{"formula": "monoclinic hafnium oxide", "sg": "P21/c", "case": "point defect W_{i}", "xc": "HSE06", "remark": "a lower state may be missing; this method missed its lab check", "lowest stable charge [e]": -2}
{"formula": "zinc-blende ZnS", "case": "point defect As_{Zn}", "xc": "DD-RSH-CAM", "remark": "a charge may not be stable", "lowest stable charge [e]": -2}
{"formula": "silicon carbodiimide nitride (Si2CN4)", "sg": "Aea2", "case": "point defect La_{C}", "xc": "HSE06", "remark": "a further charge may be stable; the carriers may be the host's own; a charge may not be stable; not checked against measurements", "lowest stable charge [e]": -2}
{"formula": "stibnite Sb2S3", "sg": "Pnma", "case": "interstitial P", "xc": "r2SCAN+rVV10 with HSE06 band edges", "remark": "a lower state may be missing; a charge may not be stable", "lowest stable charge [e]": -3}